| compound | space group | experimental value | method | result |
|---|---|---|---|---|
| Co5FeTa2B2 | No. 127 | - | r2SCAN | mass density 11.21 g/cc; energy above the lowest-energy combination of other phases 50 meV atom⁻¹; atomization energy per atom 6.02 eV per atom; Fermi-level density of states 0.43 per eV per atom |
| Nb6O | No. 2 | - | r2SCAN | mass density 8.29 g/cc; energy above the lowest-energy combination of other phases 22 meV atom⁻¹; atomization energy per atom 6.53 eV per atom; Fermi-level density of states 0.69 per eV per atom |
| La6Ba4Si6O25 | No. 6 | - | r2SCAN | mass density 5.12 g/cc; energy above the lowest-energy combination of other phases 37 meV atom⁻¹; atomization energy per atom 6.63 eV per atom |
| Mn3Si | I4mm | Mn3Si (β): density 6.6 g/cm³ (phase stable above 600°, X-ray) | r2SCAN | mass density 6.36 g/cc; atomization energy per atom 3.81 eV per atom; Fermi-level density of states 0.609 per eV per atom |
| Li2MgSnSe4 | I-4 | Li2MgSnSe4 (orthorhombic): density 3.867 g/cm³ (calculated from X-ray cell) | r2SCAN+rVV10 | mass density 3.86 g/cc; energy above the lowest-energy combination of other phases -9 meV atom⁻¹; atomization energy per atom 3.50 eV per atom |
| PtBeBr6 | No. 20 | - | r2SCAN | mass density 4.17 g/cc; energy above the lowest-energy combination of other phases 29 meV atom⁻¹; atomization energy per atom 2.80 eV per atom |
| CdHg8PbTl2Rb4S16 | No. 22 | - | r2SCAN+rVV10 | mass density 5.89 g/cc; energy above the lowest-energy combination of other phases 43 meV atom⁻¹ |
| BiTaO4 (bismuth tantalate) | No. 13 | BiTaO4 (phase not stated): density 9.149 g/cm³ (from XRD lattice parameters) | r2SCAN | mass density 9.43 g/cc; energy above the lowest-energy combination of other phases 30 meV atom⁻¹; atomization energy per atom 6.00 eV per atom |
| Zn6La10O21 | No. 6 | - | r2SCAN+U | mass density 6.41 g/cc; energy above the lowest-energy combination of other phases 96 meV atom⁻¹ |
| Al4FeMn3 | No. 123 | - | r2SCAN | mass density 5.01 g/cc; energy above the lowest-energy combination of other phases 14 meV atom⁻¹; atomization energy per atom 3.88 eV per atom; Fermi-level density of states 0.49 per eV per atom |
| Co4GeC13O13 | P-1 | - | r2SCAN+rVV10 | mass density 2.40 g/cc; energy above the lowest-energy combination of other phases 389 meV atom⁻¹; atomization energy per atom 5.84 eV per atom |
| ReUB4 | No. 164 | - | r2SCAN | mass density 12.70 g/cc; atomization energy per atom 6.63 eV per atom; Fermi-level density of states 0.455 per eV per atom |
| Zn2Au3Y | No. 65 | - | r2SCAN | mass density 12.07 g/cc; energy above the lowest-energy combination of other phases 39 meV atom⁻¹; atomization energy per atom 3.43 eV per atom; Fermi-level density of states 0.51 per eV per atom |
| CsHg2 | Imma | - | r2SCAN+rVV10 | mass density 8.23 g/cc; energy above the lowest-energy combination of other phases -20 meV atom⁻¹; atomization energy per atom 1.04 eV per atom; Fermi-level density of states 0.62 per eV per atom |
| ZnTi3O | No. 63 | - | r2SCAN | mass density 5.58 g/cc; energy above the lowest-energy combination of other phases 0 meV atom⁻¹; atomization energy per atom 4.98 eV per atom; Fermi-level density of states 0.62 per eV per atom |
| La3CuSnSe7 | P63 | density 6.1208 g/cm³ (hexagonal, calculated from X-ray cell) | r2SCAN+rVV10 | mass density 6.09 g/cc; energy above the lowest-energy combination of other phases -26 meV atom⁻¹; atomization energy per atom 4.92 eV per atom |
| Mo2HfN4 | No. 58 | - | r2SCAN | mass density 8.99 g/cc; energy above the lowest-energy combination of other phases -98 meV atom⁻¹; atomization energy per atom 6.35 eV per atom; Fermi-level density of states 0.01 per eV per atom |
| W7In8Se15S7 | No. 147 | - | r2SCAN | mass density 6.26 g/cc; energy above the lowest-energy combination of other phases 19 meV atom⁻¹; atomization energy per atom 4.32 eV per atom |
| Ba2KGe3SbSe | No. 12 | - | r2SCAN+rVV10 | mass density 4.77 g/cc; energy above the lowest-energy combination of other phases 46 meV atom⁻¹; atomization energy per atom 3.83 eV per atom |
| CaSrN | No. 12 | - | vdW-DF-cx | mass density 3.03 g/cc; energy above the lowest-energy combination of other phases 4 meV atom⁻¹; Fermi-level density of states 0.31 per eV per atom |
| Zn4Ca4As2Te3Se2 | No. 164 | - | r2SCAN+rVV10 | mass density 4.83 g/cc; energy above the lowest-energy combination of other phases 105 meV atom⁻¹; atomization energy per atom 3.49 eV per atom |
| Na2LaO5P | No. 33 | - | PBEsol | mass density 4.00 g/cc; energy above the lowest-energy combination of other phases 61 meV atom⁻¹ |
| diopside (calcium magnesium metasilicate) | - | density 3.29 g/cm³ (diopside, specific gravity) | r2SCAN | mass density 3.28 g/cc; energy above the lowest-energy combination of other phases -16 meV atom⁻¹; atomization energy per atom 6.20 eV per atom |
| V2Mo3O12 | C2/c | - | r2SCAN+U | mass density 3.28 g/cc; energy above the lowest-energy combination of other phases 10 meV atom⁻¹ |
| FeNi2 | Cmcm | FeNi2 (awaruite, Pm-3m): density 8.1 g/cm³ (natural mineral, specific gravity, minor Co, S and SiO2) | r2SCAN | mass density 8.72 g/cc; energy above the lowest-energy combination of other phases 55 meV atom⁻¹; atomization energy per atom 4.72 eV per atom; Fermi-level density of states 0.53 per eV per atom |
| Zr4Sc3Ge6Te | No. 59 | - | r2SCAN+rVV10 | mass density 6.43 g/cc; energy above the lowest-energy combination of other phases 36 meV atom⁻¹; atomization energy per atom 5.49 eV per atom; Fermi-level density of states 0.42 per eV per atom |
| Y4As2Se3 | No. 164 | - | r2SCAN+D4 | mass density 5.08 g/cc; energy above the lowest-energy combination of other phases 100 meV atom⁻¹ |
| Al4Hf12C7 | No. 164 | - | r2SCAN | mass density 10.98 g/cc; energy above the lowest-energy combination of other phases 23 meV atom⁻¹; atomization energy per atom 7.09 eV per atom; Fermi-level density of states 0.29 per eV per atom |
| Hg9Cd9Zn2Te4S16 | P2 | - | r2SCAN+rVV10 | mass density 6.28 g/cc; energy above the lowest-energy combination of other phases 47 meV atom⁻¹; atomization energy per atom 2.53 eV per atom |
| Ta2Sc7N7 | No. 129 | - | r2SCAN | mass density 6.52 g/cc; energy above the lowest-energy combination of other phases 36 meV atom⁻¹; atomization energy per atom 6.72 eV per atom; Fermi-level density of states 0.26 per eV per atom |
| pyrochlore lutetium titanate | - | density 7290 kg/m³ | r2SCAN | mass density 7.41 g/cc; atomization energy per atom 7.04 eV per atom |
| orthorhombic perovskite lutetium cobaltite | - | - | r2SCAN | mass density 9.44 g/cc; energy above the lowest-energy combination of other phases 19 meV atom⁻¹; atomization energy per atom 6.10 eV per atom |